Simulation summary

Within PBE, a neutral Vac_S center in a sheet of MoSTe (biaxial strain ε_∥ = +1%, cell size 36 atoms, pure-element references) is found to have a ΔE_f of 3.1 eV.
Within PBE+D3(BJ), a two-dimensional (2D) nanosheet of monoclinic NbVSe₄ (space group P2/m, no. 10) (2 ML) is found to have a largest on-site spin moment of 0.959 μ_B.
Measurements on ZnO (zincite, P63mc) find a formation enthalpy of -348.3 kJ/mol (298 K). ZnO (space group P42/mnm) was studied in r2SCAN, where its heat of formation equals -1.6 eV per atom.
Within LDA, a sheet of Pb3SnI8 (space group P2/m) (2 layers) is found to have a conduction band minimum below the vacuum level of 4.2 eV.
Measurements on ZrO2 (tetragonal, P42/nmc) find a mean surface energy of 0.9 J/m² (powder, nanostructure, surface enthalpy, nanocrystalline, area from XRD crystallite size, oxide melt solution calorimetry). Within PW91, a (100) slab of tetragonal ZrO₂ (t_film = 9.0 Å) (remark: doubtful: it includes the strain energy of another functional's geometry) is found to have a γ_surf of 1.4 J/m².
Within MS2, monoclinic ordered PtTe₀.₂₅S₀.₂₅Se₁.₅ (space group Pm, no. 6) is found to have an average DOS within approximately ±0.4 eV of the Fermi level of 0.231 states/eV per atom.
hexagonal diamond Sn (space group P63/mmc) was studied in PET-OMAD-S (machine-learned potential), where its highest Gamma-point phonon wavenumber of the calculated cell equals 180.9 1/cm.
A two-dimensional (2D) nanosheet of monoclinic ordered MoS₁.₂₅Se₀.₂₅Te₀.₅ (space group Cm, no. 8) (1 monolayer) was studied in PBE0@PBE (remark: doubtful), where its ionization energy equals 5.6 eV.
A (112̄0) slab of trigonal ordered In₀.₂₅Al₀.₇₅N (space group P3m1, no. 156) (t_film = 8.0 Å) was studied in PBEsol, where its conduction band minimum below the vacuum level equals 4.0 eV.
Within PBE, the (10-10) surface of cinnabar-type CdTe (space group P3221) (9.3 Å film) is found to have a mean nearest-neighbour distance of 2.812 Å, a slab thickness d between the centres of the outermost atoms of 8.688 Å and a minimum interatomic distance of 2.754 Å.
In experiments on TiO2 (phase not stated), the ionisation energy is 7.3 eV. A (010) slab of brookite TiO₂ (space group Pbca, no. 61) (t_film = 9.3 Å) was studied in PBE, where its ionization energy equals 7.9 eV.
A (111) slab of Cu3Au-type InNi₃ (t_film = 4.3 Å) was studied in PBE, where its average DOS within approximately ±0.2 eV of the Fermi level equals 1.292 states/eV per atom, its near-E_F spin polarization equals -65.85 % and its largest on-site spin moment equals 0.434 μ_B.